Computed values

| compound | symmetry | functional | formation energy [eV/atom] |
|---|---|---|---|
| Ba$_{3}$EuF$_{8}$ | P4mm | PBE+U | -4.1 |